First-principles data

With HSE06, we obtain for Y3Cu2In3 (space group No. 189) a calculated bandgap of 0.0 eV.
Calculations on C2I4O2Pt2 (space group C2/c) (at 4 GPa) with rev-vdW-DF2 yield an orientationally averaged effective hole mass (harmonic average) of 1.457 m₀.